Computed values

HfSn2S5Se (Cm) by HSE06+D3 → enthalpy of mixing ΔH_mix from the Cm end members Hf3S5Se and Sn3S5Se 29.05 meV per atom